Simulation summary

CrNi2Ir (P4/mmm), iridium-193 Mössbauer spectra by r²SCAN -> Mössbauer quadrupole splitting of iridium -0.96 mm/s, zz component of the Ir electric-field-gradient tensor in its principal axis system -6.24 ×10²¹ V/m², Ir-site field-gradient asymmetry parameter 0.00
Ti2Fe2Ir2GaAl (P-4m2), iridium-193 Mössbauer spectra by r²SCAN -> Mössbauer quadrupole splitting of iridium -0.23 mm/s, zz component of the Ir electric-field-gradient tensor in its principal axis system -1.31 ×10²¹ V/m², Ir-site field-gradient asymmetry parameter 0.87
Y5IrGe2 (Pnma), iridium-193 Mössbauer spectra by r²SCAN -> Mössbauer quadrupole splitting of iridium 5.97 mm/s, zz component of the Ir electric-field-gradient tensor in its principal axis system 36.1 ×10²¹ V/m², Ir-site field-gradient asymmetry parameter 0.68
Ti3IrGa2 (P4/mmm), iridium-193 Mössbauer spectra by r²SCAN -> Mössbauer quadrupole splitting of iridium -3.55 mm/s, zz component of the Ir electric-field-gradient tensor in its principal axis system -23.0 ×10²¹ V/m², Ir-site field-gradient asymmetry parameter 0.00
MnIr2Te6 (C2/m), iridium-193 Mössbauer spectra by r²SCAN -> Mössbauer quadrupole splitting of iridium 1.43 mm/s, zz component of the Ir electric-field-gradient tensor in its principal axis system 8.07 ×10²¹ V/m², Ir-site field-gradient asymmetry parameter 0.98
Y2IrAuC (P4/mmm), gold-197 Mössbauer spectra by r²SCAN -> Mössbauer quadrupole splitting of gold -0.99 mm/s, zz component of the Au electric-field-gradient tensor in its principal axis system -9.34 ×10²¹ V/m², Au-site field-gradient asymmetry parameter 0.00
Y5IrS4 (I4/mmm), 193Ir Mössbauer spectrum by r²SCAN -> Mössbauer quadrupole splitting of iridium 2.08 mm/s, zz component of the Ir electric-field-gradient tensor in its principal axis system 13.5 ×10²¹ V/m², Ir-site field-gradient asymmetry parameter 0.00
BaFeIrO6 (P312), iridium-193 Mössbauer spectra by r²SCAN -> Mössbauer quadrupole splitting of iridium -1.46 mm/s, zz component of the Ir electric-field-gradient tensor in its principal axis system -8.32 ×10²¹ V/m², Ir-site field-gradient asymmetry parameter 0.93
Sr2MgIrGa2 (Ibam), iridium-193 Mössbauer spectra by r²SCAN -> Mössbauer quadrupole splitting of iridium 0.54 mm/s, zz component of the Ir electric-field-gradient tensor in its principal axis system 3.34 ×10²¹ V/m², Ir-site field-gradient asymmetry parameter 0.49
Y3Pd2AuIn3 (P-62m), gold-197 Mössbauer spectra by r²SCAN -> Mössbauer quadrupole splitting of gold 1.55 mm/s, zz component of the Au electric-field-gradient tensor in its principal axis system 14.6 ×10²¹ V/m², Au-site field-gradient asymmetry parameter 0.00
CsAuI4O12 (P-1), gold-197 Mössbauer spectra by r²SCAN -> Mössbauer quadrupole splitting of gold -0.45 mm/s, zz component of the Au electric-field-gradient tensor in its principal axis system -3.94 ×10²¹ V/m², Au-site field-gradient asymmetry parameter 0.63
CsAu2SbSe4 (I222), 197Au Mössbauer spectrum by r²SCAN+rVV10 -> Mössbauer quadrupole splitting of gold -4.69 mm/s, zz component of the Au electric-field-gradient tensor in its principal axis system -43.8 ×10²¹ V/m², Au-site field-gradient asymmetry parameter 0.25